According to G0W0@ωB97X-D3(BJ)//ωB97X-D3(BJ), gaseous RhCp(CO) (name: carbonyl(cyclopentadienyl)rhodium) (remark: not checked against measurements; a ground state's spin is unsure) has a vertical ionization energy from occupied level 7 (counted from the HOMO, degenerate levels as one) of 13.8 eV, a vertical ionization energy from occupied level 8 (counted from the HOMO, degenerate levels as one) of 14.3 eV, a vertical ionization energy from occupied level 9 (counted from the HOMO, degenerate levels as one) of 15.1 eV, a vertical ionization energy from occupied level 10 (counted from the HOMO, degenerate levels as one) of 17.8 eV, a vertical ionization energy from occupied level 11 (counted from the HOMO, degenerate levels as one) of 18.2 eV and a vertical ionization energy from occupied level 12 (counted from the HOMO, degenerate levels as one) of 18.2 eV. According to G0W0@ωB97X-D3(BJ)//ωB97X-D3(BJ), gaseous BMe3(OH2) (name: aquatrimethylboron) has a vertical ionization energy from occupied level 7 (counted from the HOMO, degenerate levels as one) of 15.2 eV, a vertical ionization energy from occupied level 8 (counted from the HOMO, degenerate levels as one) of 16.8 eV and a vertical ionization energy from occupied level 9 (counted from the HOMO, degenerate levels as one) of 20.0 eV. According to G0W0@ωB97X-D3(BJ)//ωB97X-D3(BJ), gaseous W(NtBu)2 (name: bis(tert-butylimido)tungsten) (remark: not checked against measurements; spin-contaminated) has a vertical ionization energy from occupied level 7 (counted from the HOMO, degenerate levels as one) of 12.6 eV, a vertical ionization energy from occupied level 8 (counted from the HOMO, degenerate levels as one) of 12.9 eV, a vertical ionization energy from occupied level 9 (counted from the HOMO, degenerate levels as one) of 13.1 eV, a vertical ionization energy from occupied level 10 (counted from the HOMO, degenerate levels as one) of 13.9 eV, a vertical ionization energy from occupied level 11 (counted from the HOMO, degenerate levels as one) of 15.1 eV and a vertical ionization energy from occupied level 12 (counted from the HOMO, degenerate levels as one) of 15.3 eV. According to G0W0@ωB97X-D3(BJ)//ωB97X-D3(BJ), gaseous Si(CH2SiMe3)(OMe)3 (name: trimethoxy(trimethylsilylmethyl)silane) has a vertical ionization energy from occupied level 7 (counted from the HOMO, degenerate levels as one) of 11.6 eV, a vertical ionization energy from occupied level 8 (counted from the HOMO, degenerate levels as one) of 12.2 eV, a vertical ionization energy from occupied level 9 (counted from the HOMO, degenerate levels as one) of 12.9 eV, a vertical ionization energy from occupied level 10 (counted from the HOMO, degenerate levels as one) of 13.4 eV, a vertical ionization energy from occupied level 11 (counted from the HOMO, degenerate levels as one) of 13.8 eV and a vertical ionization energy from occupied level 12 (counted from the HOMO, degenerate levels as one) of 14.2 eV. According to G0W0@ωB97X-D3(BJ)//ωB97X-D3(BJ), gaseous c-Si6H12 (name: cyclohexasilane) has a vertical ionization energy from occupied level 7 (counted from the HOMO, degenerate levels as one) of 13.0 eV, a vertical ionization energy from occupied level 8 (counted from the HOMO, degenerate levels as one) of 13.0 eV, a vertical ionization energy from occupied level 9 (counted from the HOMO, degenerate levels as one) of 15.7 eV, a vertical ionization energy from occupied level 10 (counted from the HOMO, degenerate levels as one) of 16.4 eV, a vertical ionization energy from occupied level 11 (counted from the HOMO, degenerate levels as one) of 18.1 eV and a vertical ionization energy from occupied level 12 (counted from the HOMO, degenerate levels as one) of 19.2 eV. According to G0W0@ωB97X-D3(BJ)//ωB97X-D3(BJ), gaseous InHCl (name: chlorohydridoindium) (remark: not checked against measurements) has a vertical ionization energy from occupied level 7 (counted from the HOMO, degenerate levels as one) of 23.9 eV, a vertical ionization energy from occupied level 8 (counted from the HOMO, degenerate levels as one) of 25.4 eV and a vertical ionization energy from occupied level 9 (counted from the HOMO, degenerate levels as one) of 25.4 eV. At the G0W0@ωB97X-D3(BJ)//ωB97X-D3(BJ) level, gaseous FeO(OH)2 (name: dihydroxooxoiron) (remark: not checked against measurements) shows a vertical ionization energy from occupied level 7 (counted from the HOMO, degenerate levels as one) of 12.4 eV, a vertical ionization energy from occupied level 8 (counted from the HOMO, degenerate levels as one) of 12.8 eV, a vertical ionization energy from occupied level 9 (counted from the HOMO, degenerate levels as one) of 13.1 eV, a vertical ionization energy from occupied level 10 (counted from the HOMO, degenerate levels as one) of 13.9 eV, a vertical ionization energy from occupied level 11 (counted from the HOMO, degenerate levels as one) of 14.5 eV and a vertical ionization energy from occupied level 12 (counted from the HOMO, degenerate levels as one) of 14.6 eV. According to G0W0@ωB97X-D3(BJ)//ωB97X-D3(BJ), gaseous Si(OH)3(OMe) (name: trihydroxy(methoxy)silane) has a vertical ionization energy from occupied level 7 (counted from the HOMO, degenerate levels as one) of 15.8 eV, a vertical ionization energy from occupied level 8 (counted from the HOMO, degenerate levels as one) of 16.8 eV, a vertical ionization energy from occupied level 9 (counted from the HOMO, degenerate levels as one) of 18.1 eV and a vertical ionization energy from occupied level 10 (counted from the HOMO, degenerate levels as one) of 19.6 eV. According to G0W0@ωB97X-D3(BJ)//ωB97X-D3(BJ), gaseous YH2(OH) (name: dihydrido(hydroxo)yttrium) (remark: not checked against measurements) has a vertical ionization energy from occupied level 7 (counted from the HOMO, degenerate levels as one) of 33.6 eV. According to G0W0@ωB97X-D3(BJ)//ωB97X-D3(BJ), gaseous SiCl3(NMe2) (name: trichloro(dimethylamino)silane) has a vertical ionization energy from occupied level 7 (counted from the HOMO, degenerate levels as one) of 13.8 eV, a vertical ionization energy from occupied level 8 (counted from the HOMO, degenerate levels as one) of 14.4 eV, a vertical ionization energy from occupied level 9 (counted from the HOMO, degenerate levels as one) of 14.4 eV, a vertical ionization energy from occupied level 10 (counted from the HOMO, degenerate levels as one) of 14.5 eV, a vertical ionization energy from occupied level 11 (counted from the HOMO, degenerate levels as one) of 16.1 eV and a vertical ionization energy from occupied level 12 (counted from the HOMO, degenerate levels as one) of 16.2 eV. At the G0W0@ωB97X-D3(BJ)//ωB97X-D3(BJ) level, gaseous CF2I2 (name: difluorodiiodomethane) shows a vertical ionization energy from occupied level 7 (counted from the HOMO, degenerate levels as one) of 15.8 eV, a vertical ionization energy from occupied level 8 (counted from the HOMO, degenerate levels as one) of 16.4 eV, a vertical ionization energy from occupied level 9 (counted from the HOMO, degenerate levels as one) of 18.3 eV and a vertical ionization energy from occupied level 10 (counted from the HOMO, degenerate levels as one) of 19.8 eV. According to G0W0@ωB97X-D3(BJ)//ωB97X-D3(BJ), gaseous FeI(CO)4 (name: tetracarbonyliodoiron) (remark: not checked against measurements) has a vertical ionization energy from occupied level 7 (counted from the HOMO, degenerate levels as one) of 9.4 eV, a vertical ionization energy from occupied level 8 (counted from the HOMO, degenerate levels as one) of 9.9 eV, a vertical ionization energy from occupied level 9 (counted from the HOMO, degenerate levels as one) of 9.9 eV, a vertical ionization energy from occupied level 10 (counted from the HOMO, degenerate levels as one) of 10.0 eV, a vertical ionization energy from occupied level 11 (counted from the HOMO, degenerate levels as one) of 10.1 eV and a vertical ionization energy from occupied level 12 (counted from the HOMO, degenerate levels as one) of 10.3 eV. At the G0W0@ωB97X-D3(BJ)//ωB97X-D3(BJ) level, gaseous NbO(NH2) (name: amidooxoniobium) (remark: not checked against measurements) shows a vertical ionization energy from occupied level 7 (counted from the HOMO, degenerate levels as one) of 13.6 eV, a vertical ionization energy from occupied level 8 (counted from the HOMO, degenerate levels as one) of 16.4 eV, a vertical ionization energy from occupied level 9 (counted from the HOMO, degenerate levels as one) of 25.9 eV and a vertical ionization energy from occupied level 10 (counted from the HOMO, degenerate levels as one) of 26.6 eV. According to G0W0@ωB97X-D3(BJ)//ωB97X-D3(BJ), gaseous PdO(OH) (name: hydroxooxopalladium) (remark: not checked against measurements) has a vertical ionization energy from occupied level 7 (counted from the HOMO, degenerate levels as one) of 12.9 eV, a vertical ionization energy from occupied level 8 (counted from the HOMO, degenerate levels as one) of 13.0 eV, a vertical ionization energy from occupied level 9 (counted from the HOMO, degenerate levels as one) of 13.8 eV, a vertical ionization energy from occupied level 10 (counted from the HOMO, degenerate levels as one) of 14.8 eV, a vertical ionization energy from occupied level 11 (counted from the HOMO, degenerate levels as one) of 15.3 eV and a vertical ionization energy from occupied level 12 (counted from the HOMO, degenerate levels as one) of 15.6 eV. According to G0W0@ωB97X-D3(BJ)//ωB97X-D3(BJ), gaseous c-C3F6 (name: hexafluorocyclopropane) (remark: not checked against measurements) has a vertical ionization energy from occupied level 7 (counted from the HOMO, degenerate levels as one) of 20.1 eV, a vertical ionization energy from occupied level 8 (counted from the HOMO, degenerate levels as one) of 21.5 eV, a vertical ionization energy from occupied level 9 (counted from the HOMO, degenerate levels as one) of 23.1 eV, a vertical ionization energy from occupied level 10 (counted from the HOMO, degenerate levels as one) of 29.1 eV, a vertical ionization energy from occupied level 11 (counted from the HOMO, degenerate levels as one) of 39.1 eV and a vertical ionization energy from occupied level 12 (counted from the HOMO, degenerate levels as one) of 40.7 eV. According to G0W0@ωB97X-D3(BJ)//ωB97X-D3(BJ), gaseous BCl3(OMe2) (name: trichloro(dimethyl ether)boron) has a vertical ionization energy from occupied level 7 (counted from the HOMO, degenerate levels as one) of 14.3 eV, a vertical ionization energy from occupied level 8 (counted from the HOMO, degenerate levels as one) of 15.1 eV, a vertical ionization energy from occupied level 9 (counted from the HOMO, degenerate levels as one) of 15.8 eV, a vertical ionization energy from occupied level 10 (counted from the HOMO, degenerate levels as one) of 16.4 eV, a vertical ionization energy from occupied level 11 (counted from the HOMO, degenerate levels as one) of 18.1 eV and a vertical ionization energy from occupied level 12 (counted from the HOMO, degenerate levels as one) of 18.1 eV.